| crystal | symmetry | experiment | theory | result |
|---|---|---|---|---|
| CoNiMgF6 | P-31c | - | r²SCAN+U | μ_Ni -1.77 Bohr magnetons; μ_Co 2.64 Bohr magnetons |
| UCrLi2Se4 | P2/m | - | r²SCAN | μ_Cr 3.44 Bohr magnetons; μ_U 2.27 Bohr magnetons |
| RuCoP | P4/nmm | - | r²SCAN | μ_Co 1.03 Bohr magnetons; μ_Ru 0.81 Bohr magnetons; μ_P -0.03 Bohr magnetons |
| Ru2AgBaO8 | C2/m | - | r²SCAN | μ_Ru 0.60 Bohr magnetons |
| AuLa6N | R-3 | - | r²SCAN | μ_La 0.08 Bohr magnetons |
| Np2PaTl3S6 | C2/m | - | r²SCAN+rVV10 | μ_Pa 1.11 Bohr magnetons; μ_Np 3.71 Bohr magnetons |
| Fe8Nb3Ti | R3m | - | r²SCAN | μ_Ti -0.96 Bohr magnetons |
| La2AgSn | P21/m | - | r²SCAN | μ_Sn -0.03 Bohr magnetons |
| PuAc2O6 | Pnnm | - | r²SCAN | μ_Pu 1.97 Bohr magnetons |
| PtPdNi2 | Pmmm | - | r²SCAN | μ_Ni 0.96 Bohr magnetons; μ_Pd 0.33 Bohr magnetons; μ_Pt 0.42 Bohr magnetons |
| U2PN2 | P-3m1 | ordered moment 1.7 μB (for U, 4.2 K) | r²SCAN | μ_U 1.26 Bohr magnetons; μ_P -0.11 Bohr magnetons; μ_N -0.12 Bohr magnetons |
| ZnRhNi6 | P4/mmm | - | r²SCAN | μ_Rh 0.88 Bohr magnetons; μ_Zn -0.04 Bohr magnetons |